{"formula": "monoclinic B2 Nb2 O7 S1", "sg": "Cm, #8", "xc": "DFT-PBE", "mean electron mass [electron masses]": 1.84}
{"formula": "Na2YAgBr6", "sg": "Fm-3m", "xc": "PW91", "remark": "doubtful: it includes the strain energy of another functional's geometry", "energy of formation [eV per atom]": -1.43}
{"formula": "trigonal S1 Se1 Zn2", "sg": "P3m1, #156", "case": "-1% uniaxial strain along [11-20]", "xc": "DFT-PBEsol", "static permittivity": 9.4}
{"formula": "monoclinic Al1 N5 Sc4", "sg": "C2/m, #12", "xc": "PET-MAD-S 1.6 (machine-learned potential)", "bulk modulus [GPa]": 206}